DFT results

formula  system  theory  remark  result
aqueous cleavage of the Si-O bond of Si(CH3)3-OSi(CH3)2(OSi(CH3)3) by acid hydrolysis with H3O⁺  3 additional explicit water molecules, 1 M etchant, direct pathway without adduct formation  r2SCAN-D4/SMD//B3LYP-D4  this method missed its lab check; the change with temperature is unreliable; probably too high, as the hydronium must stay beside the bond  log10 of the Eyring rate per bond in s⁻¹ (80 °C, 1 mol/L of etchant) -2.5; log10 of the Eyring rate per bond in s⁻¹ (160 °C, 1 mol/L of etchant) -1.1
Si-N bond breaking by H2O (NH3-assisted, aqueous, Si3N4 cluster model Si(NHSiH3)2(OH)-NHSiH3)  with 3 extra explicit water molecules and 1 M etchant, via an associative route  PBE0-D3(BJ)/SMD//B3LYP-D4  this method missed its lab check; the change with temperature is unreliable; ωB97M-V's Si-N barriers are far below those from measured etch rates  log10 of the Eyring rate per bond in s⁻¹ (80 °C, 1 mol/L of etchant) 1.2
H3O⁺-mediated Si–O bond hydrolysis in Si(OSiH3)2(OCH3)–OSiH3 (SiO2 cluster model) in aqueous solution  with 3 extra explicit water molecules and 1 M etchant, via an associative route  r2SCAN-D4/SMD//B3LYP-D4  this method missed its lab check; the change with temperature is unreliable; probably too high, as the hydronium must stay beside the bond  log10 of the Eyring rate per bond in s⁻¹ (80 °C, 1 mol/L of etchant) -1.5; log10 of the Eyring rate per bond in s⁻¹ (160 °C, 1 mol/L of etchant) -0.7
H3O⁺-assisted Si–O bond cleavage by HF in the low-k organosilicate cluster model Si(CH3)(OH)2-OH in aqueous solution  3 more waters included explicitly, 1 mol dm⁻³ etchant with its components already associated, proceeds associatively  LC-ωPBE-D3(BJ)/SMD//B3LYP-D4  this method missed its lab check; the change with temperature is unreliable  log10 of the Eyring rate per bond in s⁻¹ (80 °C, 1 mol/L of preassociated etchant) 1.0
Si-Si bond cleavage in Si(SiH3)F2-SiH3 (a cluster model of silicon) by H3PO4 in aqueous solution  with 3 extra explicit water molecules and 1 M etchant, via an associative route  PBE0-D3(BJ)/SMD//B3LYP-D4  this method missed its lab check; the change with temperature is unreliable  log10 of the Eyring rate per bond in s⁻¹ (80 °C, 1 mol/L of etchant) -1.8; log10 of the Eyring rate per bond in s⁻¹ (160 °C, 1 mol/L of etchant) -1.0
aqueous cleavage of the Sn-O bond of Sn(OH)3-OGa(OH)2(H2O) (a cluster model of an oxide of In, Ga, Zn or Sn, such as IGZO or ITO) by acid hydrolysis with H3O⁺  3 more waters included explicitly, 1 mol dm⁻³ etchant, proceeds by hydrolysis  PBE0-D3(BJ)/SMD//B3LYP-D4  this method missed its lab check; the change with temperature is unreliable; the metal has fewer neighbors than in many solids, so may react far more easily than its film; the metal may hold too few waters; ωB97M-V's barriers on metals are below measured ones; forms with a further bridge, which can be much lower, were left out  log10 of the Eyring rate per bond in s⁻¹ (80 °C, 1 mol/L of etchant) 7.8; log10 of the Eyring rate per bond in s⁻¹ (160 °C, 1 mol/L of etchant) 8.7
aqueous cleavage of the B-O bond of B(OH)2-OPO(OH)2 (a cluster model of borophosphosilicate glass) by F⁻  with 3 extra explicit water molecules and 1 M etchant, via an associative route  ωB97M-V/C-PCM//B3LYP-D4  this method missed its lab check; the change with temperature is unreliable  log10 of the Eyring rate per bond in s⁻¹ (80 °C, 1 mol/L of etchant) 7.6
wet-etch step in which aqueous F⁻ breaks the Si-O bond of SiH3-OSiH3 (a cluster representing HSQ)  with 3 extra explicit water molecules and 1 M etchant, via an associative route  r2SCAN-D4/SMD//B3LYP-D4  this method missed its lab check; the change with temperature is unreliable; rough, as its top isn't a saddle  log10 of the Eyring rate per bond in s⁻¹ (80 °C, 1 mol/L of etchant) 2.3
aqueous Si(OH)3-CH2SiH3 + HF reaction (Si-C cleavage, SiC or SiCO cluster model)  with 2 extra water molecules treated explicitly, 1 mol L⁻¹ etchant, via a dissociative pathway  r2SCAN-D4/SMD//B3LYP-D4  this method missed its lab check; the change with temperature is unreliable  log10 of the Eyring rate per bond in s⁻¹ (80 °C, 1 mol/L of etchant) -9.2
the aqueous cleavage of the Zr-O bond of ZrF3-OZr(OH)3 (a cluster model of ZrO2) by H3PO4  3 further explicit waters, etchant at 1 mol/L, a path on which the metal first binds the new group  r2SCAN-D4/SMD//B3LYP-D4  this method missed its lab check; the change with temperature is unreliable; the metal has fewer neighbors than in many solids, so may react far more easily than its film; the metal may hold too few waters; ωB97M-V's barriers on metals are below measured ones; forms with a further bridge, which can be much lower, were left out  log10 of the Eyring rate per bond in s⁻¹ (80 °C, 1 mol/L of etchant) 4.3; log10 of the Eyring rate per bond in s⁻¹ (160 °C, 1 mol/L of etchant) 6.0
the aqueous cleavage of the Si-C bond of Si(CH2SiH3)2F-CH2SiH3 (a cluster model of SiC or SiCO) by acid hydrolysis with H3O⁺  3 further explicit waters, etchant at 1 mol/L, direct path with no adduct  PBE0-D3(BJ)/SMD//B3LYP-D4  this method missed its lab check; the change with temperature is unreliable; probably too high, as the hydronium must stay beside the bond  log10 of the Eyring rate per bond in s⁻¹ (80 °C, 1 mol/L of etchant) -13.3; log10 of the Eyring rate per bond in s⁻¹ (160 °C, 1 mol/L of etchant) -10.0
the aqueous cleavage of the Sn-O bond of Sn(OH)3-OSn(OH)3 (a cluster model of SnO2) by NH2OH (by its O)  3 further explicit waters, etchant at 1 mol/L, a path on which the metal first binds the new group  PBE0-D3(BJ)/SMD//B3LYP-D4  this method missed its lab check; the change with temperature is unreliable; the metal has fewer neighbors than in many solids, so may react far more easily than its film; the metal may hold too few waters; ωB97M-V's barriers on metals are below measured ones; forms with a further bridge, which can be much lower, were left out  log10 of the Eyring rate per bond in s⁻¹ (80 °C, 1 mol/L of etchant) 6.0
aqueous cleavage of the Si-O bond of SiF3-OB(OH)3⁻ (a cluster model of borosilicate glass) by water (helped by H3PO4)  with 3 extra explicit water molecules and 1 M etchant, via an associative route  PBE0-D3(BJ)/SMD//B3LYP-D4  this method missed its lab check; the change with temperature is unreliable  log10 of the Eyring rate per bond in s⁻¹ (80 °C, 1 mol/L of etchant) 7.2; log10 of the Eyring rate per bond in s⁻¹ (160 °C, 1 mol/L of etchant) 6.1
aqueous cleavage of the Al-O bond of Al(OH)2(H2O)-OSi(OH)3 (a cluster model of a silicate of Al) by acid hydrolysis with H3O⁺  3 more waters included explicitly, 1 mol dm⁻³ etchant, proceeds by hydrolysis  DLPNO-CCSD(T)/CBS//B3LYP-D4 plus ωB97M-V/SMD solvation  this method missed its lab check; the change with temperature is unreliable; the metal has fewer neighbors than in many solids, so may react far more easily than its film; the metal may hold too few waters; ωB97M-V's barriers on metals are below measured ones; forms with a further bridge, which can be much lower, were left out  log10 of the Eyring rate per bond in s⁻¹ (80 °C, 1 mol/L of etchant) 6.9; log10 of the Eyring rate per bond in s⁻¹ (160 °C, 1 mol/L of etchant) 6.3
cleavage of the Si–C bond in SiF3-CH3, a molecular model of low-k organosilicate glass, by the F⁻ ion in water  1 further explicit water, etchant at 1 mol/L, associative path  LC-ωPBE-D3(BJ)/SMD//B3LYP-D4  this method missed its lab check; the change with temperature is unreliable; with so few waters the separated reactants lie too high, so the etchant seems too reactive  log10 of the Eyring rate per bond in s⁻¹ (80 °C, 1 mol/L of etchant) -6.6
Si–O bond cleavage in Si(OH)3-OAs(OH)2 (a cluster model of As-doped oxide) by aqueous HF  with 3 extra explicit water molecules and 1 M etchant, via an associative route  PBE0-D3(BJ)/SMD//B3LYP-D4  this method missed its lab check; the change with temperature is unreliable  log10 of the Eyring rate per bond in s⁻¹ (80 °C, 1 mol/L of etchant) 4.1